DFT results

strontium cobalt copper phosphide (Sr2CoCuP2) (#187), (11-20) face, d_slab = 7.8 Å
functional: DFT-r2SCAN
mean distance to the nearest neighbour: 2.486 Å
distance between the film's outermost nuclei: 6.312 Å
shortest distance between two atoms: 2.194 Å